{"formula": "a single Pt adatom on Ru(0001) under 1.5% of biaxial compression", "xc": "transition-state theory on RPBE with r2SCAN+rVV10's prefactor", "remark": "not checked against measurements", "hop frequency per pathway in the easiest direction at 25 °C [s⁻¹]": 5.7e+08, "hop frequency per pathway in the easiest direction at 100 °C [s⁻¹]": 2.8e+09, "hop frequency per pathway in the easiest direction at 250 °C [s⁻¹]": 1.8e+10, "hop frequency per pathway in the easiest direction at 400 °C [s⁻¹]": 4.9e+10}
{"formula": "Pb_1 on Rh(110)", "xc": "transition-state theory on r2SCAN+rVV10 with PBEsol's prefactor", "remark": "this method missed its lab check on barriers; the slab's magnetism may be an artefact", "hop frequency per pathway in the easiest direction at 25 °C [s⁻¹]": 5.4e+06, "hop frequency per pathway in the easiest direction at 100 °C [s⁻¹]": 6.4e+07, "hop frequency per pathway in the easiest direction at 250 °C [s⁻¹]": 1e+09, "hop frequency per pathway in the easiest direction at 400 °C [s⁻¹]": 4.9e+09}